r²SCAN gives C$_{4}$H$_{8}$N$_{10}$O$_{8}$ [P$\bar{1}$, #2] (+3% biaxial strain in the (001) plane) (remark: doubtful) a m$_{e}$* of 6.36 m_e.
HSE gives Ag2Al2S3Te [C2] (+1.6% uniaxial strain along [001]) a m$_{e}$* of 0.22 m_e.
HSE06+D3(BJ) predicts that W$_{2}$MoS$_{5}$Te [P3m1, #156] has a m$_{e}$* of 0.37 m_e.
GGA-PBEsol gives WO3 [P-421m] (+1.5% biaxial strain in the (110) plane, other dimensions held) (remark: doubtful) a m$_{e}$* of 0.35 m_e. Experimentally, unstrained WO3 (P21/c) has an electron mass of 0.9 m_e (298 K, approximate value).